compound, functional, shortest distance to an Mo atom at the transition state of the lowest-barrier hop [Å], "transition-state height above the clean surface's topmost atom, for the lowest-barrier hop [Å]", Bader charge at the saddle point of the lowest-barrier hop [e], absolute Hirshfeld spin moment of the adatom at the saddle point of the easiest hop [μB]
a single Mo adatom on Mo(110) under 3% of biaxial tension, r2SCAN+rVV10, 2.33, 1.80, -0.09, 0.00